First-principles data

| compound | symmetry | case | functional | remark | result | lab value |
|---|---|---|---|---|---|---|
| Sr$_{2}$LaCu$_{9}$ | C2/m | neutral Cu monovacancy (site 3 of 3), supercell size: 36 atoms | DFT-HSE06 | - | density of states within about 0.4 eV of the Fermi level 0.421 states/eV per atom | - |
| MgIn$_{8}$ | I4/mmm | Cu at the Mg position, 1/4 substitution | SOGGA | - | density of states within about 0.4 eV of the Fermi level 0.455 states/eV per atom | - |
| CaMg$_{5}$Cu$_{2}$ | Immm | - | DFT-PBEsol | - | lowest optical phonon at the zone centre (negative if imaginary) 98.87 cm⁻¹ | - |
| Ba$_{3}$SnN | P6$_{3}$/mmc | - | r2SCAN+rVV10 | - | density of states within about 0.4 eV of the Fermi level 0.809 states/eV per atom | - |
| Pb$_{4}$S$_{3}$Te | Amm2 | - | DFT-r2SCAN | - | lattice constant a 4.318 Å; lattice constant b 12.25 Å; lattice constant c 8.762 Å | - |
| PdNi$_{4}$S$_{8}$ | F$\bar{4}$3m | - | DFT-r2SCAN | - | lattice constant a 9.540 Å; density 4.572 g/cm³; mean distance to the nearest neighbour 2.266 Å; shortest distance between two atoms 2.255 Å | - |
| TiCo | Cmcm | (001) surface, 6.0 Å film | DFT-PBEsol | - | density of states within about 0.2 eV of the Fermi level 0.965 states/eV per atom | - |
| Pd5Ni | P4/mmm | (110) surface, 3.8 Å film | DFT-HSE06 | - | work function 4.87 eV | - |
| TaV3Mn2Os2 | I4mm | - | DFT-r2SCAN | - | density of states within about 0.4 eV of the Fermi level 0.868 states/eV per atom; energy of mixing from Ta2MnOs and V2MnOs in the P4/mmm structure 31.23 meV/atom | - |
| pentavanadium octasulfide | C2/m | B at the S position (site 2 of 3), 1/16 substitution | DFT-PBEsol | doubtful: the moment doesn't fit the electron count, so bands are partly filled on this k-mesh | density of states within about 0.4 eV of the Fermi level 0.645 states/eV per atom; spin polarisation near the Fermi level 17.40 %; net spin moment of the cell 1.984 μB; largest spin moment on one atom 1.354 μB | - |
| silver aluminum selenide | P$\bar{4}$m2 | Sn at the Al position, 1/8 substitution | DFT-HSE06 | - | calculated widest gap near the Fermi level 0.652 eV; calculated gap between filled and empty levels 0.329 eV; net spin moment of the cell 1 μB; largest spin moment on one atom 0.172 μB | undoped AgAlSe2 (chalcopyrite, I-42d): band gap = 2.55 eV |
| KZnP(11$\bar{2}$0) surface | P6$_{3}$/mmc | slab thickness = 4.0 Å | DFT-PBEsol | - | electron affinity 1.75 eV | - |
| TaRh | Pmma | (100) surface, 6.8 Å film | r2SCAN+rVV10 | - | work function 4.78 eV | - |
| Ta$_{5}$Sn | - | (010) thin film, thickness ≈ 14 Å, indexed as {110} in the underlying cubic cell, W substituted for the outermost Ta | DFT-PBEsol | - | calculated band gap 0.00 eV | - |
| BaZn2AlGa4 | Immm | - | DFT-r2SCAN | doubtful: the cell and its end members may not have kept one structure | energy of mixing from BaZn2Al5 and BaZn2Ga5 in the Immm structure -4.970 meV/atom | - |
| beryllium telluride | P4$_{2}$/mnm | I at the Te position, 1/16 substitution | PBEsol+D3 | doubtful: it includes the strain energy of another functional's geometry | substitution energy 1.46 eV | - |
| Ti$_{8}$C$_{4}$NO$_{3}$ | R$\bar{3}$m | neutral Ti monovacancy (next to 3 C, 1 N and 2 O), supercell size: 32 atoms | DFT-PBEsol | - | density of states within about 0.4 eV of the Fermi level 0.337 states/eV per atom | - |
| WSTe | - | neutral Te monovacancy in a sheet, supercell size: 48 atoms | DFT-HSE06 | doubtful | electron affinity 4.72 eV | - |
| La$_{6}$Co$_{2}$N(110) surface | C2/m | slab thickness = 11.2 Å | DFT-r2SCAN | - | mean distance to the nearest neighbour 2.404 Å; distance between the film's outermost nuclei 9.719 Å; shortest distance between two atoms 2.212 Å | - |
| CdHg$_{5}$Te$_{6}$ | P31m | - | vdW-DF-cx | doubtful: it includes the strain energy of another functional's geometry | formation energy -0.15 eV/atom | - |
| PbCd$_{4}$Te$_{5}$ | I4/m | - | DFT-r2SCAN | - | formation energy -0.41 eV/atom | - |
| rutile VO2 | P42/mnm | Si substituting for O, 6.25% Si | DFT-PBEsol | doubtful: the cell's symmetry or starting geometry may have kept it from a lower structure | lattice constant a 4.605 Å; lattice constant c 2.847 Å; mean distance from the doped site to its 3 nearest neighbours 2.425 Å; change in volume per atom 4.416 % | - |
| PdRh$_{2}$Se$_{4}$ | I4$_{1}$/amd | neutral Pd monovacancy, supercell size: 28 atoms | DFT-PBEsol | - | density of states within about 0.4 eV of the Fermi level 0.534 states/eV per atom | - |
| Pb$_{4}$O$_{7}$Br | C2/m | far configuration | DFT-r2SCAN | - | calculated gap between filled and empty levels 0.165 eV | - |
| Rb$_{2}$LiTiCl$_{6}$(10$\bar{1}$0) surface | P$\bar{3}$m1 | slab thickness = 12.1 Å | HSE12s | - | net magnetic moment 0.10 μB/atom | - |
| CdZn$_{5}$S$_{5}$Se | Cm | neutral S monovacancy (site 2 of 5), 36-atom cell, chemical potentials of the pure elements | DFT-PBEsol | - | formation energy 3.53 eV | - |
| SrPdSi$_{3}$ | I4mm | - | DFT-PBEsol | - | calculated band gap 0.00 eV | - |
| Sb$_{3}$Se$_{4}$ | C2/m | 2D form, layer count 1 | rev-vdW-DF2 | doubtful: it relaxed to a cell whose proportions differ from the given one's by over 8% | work function 4.75 eV | - |
| SrLaSi$_{4}$(100) surface | I$\bar{4}$m2 | slab thickness = 6.6 Å | MS-PBEl | - | density of states within about 0.2 eV of the Fermi level 0.402 states/eV per atom | - |
| AlB$_{3}$N$_{2}$P$_{2}$ | Cm | - | SevenNet-0+D3(BJ) (machine-learned potential) | - | bulk modulus 74 GPa | - |
| ZrTeS4 | P2/m | - | MACE-MPA-0+D3(BJ) (machine-learned potential) | - | lowest optical phonon at the zone centre (negative if imaginary) 39.77 cm⁻¹ | - |
| ilmenite cadmium metastannate | R$\bar{3}$ | Y at the Sn position, 1/8 substitution | DFT-HSE06 | - | calculated widest gap near the Fermi level 2.467 eV; calculated gap between filled and empty levels 0.000 eV; net spin moment of the cell 1 μB; largest spin moment on one atom 0.147 μB | undoped CdSnO3 (ilmenite, R-3): band gap = 3.07 eV |